First-principles data

- dehydrated amorphous SiO2 with strained, exposed Si sites and 1.4 free OH/nm², C atom (in C6H15O3Si; bonded to 2 H, O and C; one of 3 alike) of reacted Si(OEt)4 (split into C6H15O3Si (on O) and C2H5O (on Si)), 0.69 nm⁻² coverage: HSE06 ΔSCF on r2SCAN+rVV10 geometries (remark: its lab check passed, but had no case like this; one small patch, and a learned potential made the glass; the surface is metastable, as it has a lower form; other products may be lower) core-level C 1s binding energy (from the vacuum level of the adsorbate-free surface, calibrated to one measured line) 292.39 eV